* α-cristobalite SiO2(101) with 4.9 single silanols per nm², band of the Hf-O stretch of OH bonded to Hf (mixed with the Ti-O stretch of O bonded to C, Hf and Ti; Hf-O stretch of O bonded to Hf and Ti; 2 modes per cell) at the reacting site after the step Hf-O-H* + Ti(OMe)4 → Hf-O-Ti(OMe)3* + MeOH (earlier: HfCl4 binds at O-H and loses Cl as HCl, then H2O replaces the grafted group's Cl with OH, releasing HCl (three times)), 1.6 nm² cell: GGA-PBEsol (remark: not checked against measurements; the product may have lower forms; less sure, as it couples to atoms that were held; rough, from few k-points) infrared intensity (per cell, summed over both in-plane directions) 230 km/mol
* Si(100)-(2×1), with one H on each dimer atom, band of the skeletal bend at Mo bonded to three N and Si (mixed with the motion of the slab's own bonds; the lower in wavenumber of 2 such; one mode per cell) at the reacting site after the step Si-H* + Mo(NtBu)2(NMe2)2 → Si-Mo(NtBu)2(NMe2)* + HNMe2, 1.2 nm² cell: GGA-PBEsol (remark: not checked against measurements; the product may have lower forms; less sure, as it couples to atoms that were held; rough, from few k-points) infrared intensity (per cell, summed over both in-plane directions) 1.3 km/mol
* hydroxylated α-Al2O3(0001), with 15.3 bridging OH per nm², band of the symmetric C-H stretch of CH3 bonded to Si (3 modes per cell) at the reacting site before the step O-SiMe3* + Al2Me6 → O-Al2Me5* + SiMe4 (earlier: SiMe3(NMe2) binds at O-H and loses NMe2 as HNMe2), 1.4 nm² cell: r2SCAN+rVV10 (remark: not checked against measurements) infrared intensity (per cell, field normal to the surface) 2.7 km/mol
* β-Si3N4(0001) with NH2 and NH coverages of 6.0 and 6.0 nm⁻², band of the bend of NH bonded to two Si (2 modes per cell) at the reacting site before the step Ru(chd)(CO)3 → Ru(chd)(CO)2* + CO (chd = 1,3-cyclohexadiene), 1.5 nm² surface cell: rev-vdW-DF2 (remark: not checked against measurements) infrared intensity (per cell, field normal to the surface) 22 km/mol
* m-HfO2(001), aminated, with bridging NH2 and bridging OH densities of 3.8 and 3.8 per nm² respectively, band of the bend of OH bonded to two Hf (the 2nd highest in wavenumber of 3 such; one mode per cell) at the reacting site after the step N-H* + HfCl4 → N-HfCl3* + HCl, 1.1 nm² surface cell: GGA-PBEsol (remark: not checked against measurements; the product may have lower forms; rough, from few k-points) infrared intensity (per cell, summed over both in-plane directions) 140 km/mol
* bare Mo(110), band of the antisymmetric C-H stretch of CH3 bonded to O (2 modes per cell) at the reacting site before the step OMe* → O* + CH3* (earlier: OMe is adsorbed alone), 1.1 nm² cell: rev-vdW-DF2 (remark: not checked against measurements) infrared intensity (per cell, field normal to the surface) 0.0 km/mol
* amorphous InGaZnO4 with 6.9 OH per nm², band of the Ga-O stretch of OH bonded to Ga and Mo (one mode per cell) at the reacting site before the step O-H* + O-MoO2Cl* → (O)2MoO2* + HCl (earlier: MoO2Cl2 binds at O-H and loses Cl as HCl), 1.2 nm² cell: rev-vdW-DF2 (remark: not checked against measurements; one small patch, and a learned potential made the glass) infrared intensity (per cell, field normal to the surface) 18 km/mol
* bare Ru(0001) surface, band of the antisymmetric Ru-B stretch of B bonded to three Ru (mixed with the antisymmetric stretch of H bonded to B and Ru; the higher in wavenumber of 2 such; one mode per cell) at the reacting site after the step BH3 → BH2* + H*, 1.0 nm² surface cell: r2SCAN+rVV10 (remark: not checked against measurements; the product may have lower forms) infrared intensity (per cell, field normal to the surface) 0.0 km/mol